Calculated properties

crystal & space group & functional & result \\
\hline
ThO2 & Fm-3m & an independent-particle absorption spectrum (r2SCAN, shifted to HSE06's gap) & optical absorption coefficient α at 589 nm 0.00 per μm; Δn at 589 nm 0.000; calculated offset of the absorption edge above E$_{g}$ 0.23 eV \\
BiBr & Pnma & r2SCAN with spin-orbit coupling & E$_{inv}$ (r2SCAN, negative for inverted bands) -0.36 eV \\